First-principles data

When WMoO6 (P4cc) (-1.5% biaxial strain in the (100) plane, other dimensions held) is calculated with r2SCAN, the energy relative to the unstrained cell is 3.529 meV/atom and the mean in-plane stress, positive in tension is -2.945 GPa. We ran SevenNet-0 (machine-learned potential) on cristobalite-type germanium dioxide (P4₁2₁2, tetragonal) (uniaxially strained by +0.5% along [110]) and found that its energy relative to the unstrained cell is 0.037 meV/atom and its uniaxial stress, positive in tension is 0.146 GPa.